Computed values

| compound | system | theory | remark | result |
|---|---|---|---|---|
| a-InGaZnO4 (cooling rate 3 K/ps) | O atom (bonded to 1 In and 2 Ga; 3.71 Å from the defect) at interstitial H (charge -1; as H on metal; nearest metals Zn at 1.8 Å, In at 1.9 Å, Zn at 2.5 Å, In at 3.4 Å and Zn at 3.5 Å) | LAK on r2SCAN geometries | such values missed their lab check; a learned potential made the glass; usually not the lowest form at this charge; includes a lasting rearrangement of the glass | C_Q(¹⁷O) 3.78 MHz |
| amorphous In-Ga-Zn oxide (In:Ga:Zn = 1:2:1) | O atom (bonded to 1 In, 1 Ga and 1 Zn; to 2 In, 1 Ga and 1 Zn without the defect; 3.67 Å from the defect) at interstitial H (charge -1; as a hydroxyl; nearest metals In at 2.6 Å, Ga at 2.6 Å, In at 2.6 Å, Ga at 2.9 Å and Ga at 3.3 Å) | LAK on r2SCAN geometries | such values missed their lab check; a learned potential made the glass; metals trap two of the electrons, and in HSE06 such forms are almost never as stable as charge +1; includes a lasting rearrangement of the glass; the sign means little, as η is near 1 | C_Q(¹⁷O) -3.68 MHz |
| amorphous In-Ga-Zn-O (In:Ga:Zn = 5:1:3) | O atom (bonded to 2 Ga and 2 Zn; 3.91 Å from the defect) at an O vacancy (charge +2; the missing O was bonded to 1 Ga and 2 Zn; nearest metals Zn at 2.4 Å, Zn at 2.5 Å, Ga at 2.7 Å, In at 2.9 Å and Ga at 3.4 Å) | HSE06 on r2SCAN geometries | such values missed their lab check; a learned potential made the glass | C_Q(¹⁷O) 3.50 MHz |
| amorphous In-Ga-Zn-O (In:Ga:Zn = 10:1:1) | O atom (bonded to 3 In and 1 Zn at 2.12 to 2.32 Å), pristine, quenched model 1 | r2SCAN with semicore states | such values missed their lab check; a learned potential made the glass; the sign means little, as η is near 1 | C_Q(¹⁷O) 2.21 MHz |
| amorphous In-Ga oxide (In:Ga = 1:2) | O atom (bonded to 1 In and 2 Ga; 3.18 Å from the defect) at an O vacancy holding one H (charge -1; as H on metal; the missing O was bonded to 2 In and 1 Ga; nearest metals Ga at 1.5 Å, In at 2.0 Å, In at 2.4 Å, Ga at 3.0 Å and Ga at 3.4 Å) | HSE06 on r2SCAN geometries | such values missed their lab check; a learned potential made the glass; metals trap two of the electrons, and in HSE06 such forms are almost never as stable as charge +1 | C_Q(¹⁷O) 5.10 MHz |
| amorphous In-Ga-Zn-O (In:Ga:Zn = 1:4:1) | O atom (neighbours Ga at 1.79 Å (which has 4 O), Zn at 2.02 Å (4 O), In at 2.14 Å (5 O); H at 2.22 Å; 2.22 Å from the defect) at interstitial H (charge -1; as H on metal; nearest metals Ga at 1.5 Å, Zn at 1.7 Å, Ga at 2.9 Å, Ga at 3.3 Å and Ga at 3.4 Å) | r2SCAN meta-GGA | such values missed their lab check; a learned potential made the glass; usually not the lowest form at this charge | C_Q(¹⁷O) 5.54 MHz; ηQ 0.36 |
| amorphous In-Ga-Zn-O (In:Ga:Zn = 3:1:2) | O atom (bonded to 2 In, 1 Ga and 1 Zn; 3.10 Å from the defect) at an O vacancy (charge +2; the missing O was bonded to 1 In and 2 Zn; nearest metals Zn at 2.2 Å, In at 2.6 Å, Zn at 2.9 Å, Zn at 3.2 Å and In at 3.2 Å) | LAK on r2SCAN geometries | such values missed their lab check; a learned potential made the glass | C_Q(¹⁷O) -1.57 MHz |
| amorphous ternary oxide containing indium and gallium in a mole ratio of 3 to 1 | O atom (bonded to 4 In; 3.56 Å from the defect) at an O vacancy (charge +2; the missing O was bonded to 3 In; nearest metals In at 2.3 Å, In at 2.4 Å, In at 2.5 Å, In at 2.8 Å and Ga at 3.7 Å) | LAK on r2SCAN geometries | such values missed their lab check; a learned potential made the glass | C_Q(¹⁷O) 2.57 MHz |